DFT results

Formula  Space group  System  Method  Lowest Γ-point phonon frequency excluding acoustic modes (imaginary reported as negative) [cm^-1]
Al3P2As  P3m1  -1.5% uniaxial strain along [0001]  LDA  76.67
ordered AlP0.8Sb0.2  No. 82  -  MACE-MPA-0 (machine-learned potential)  115.3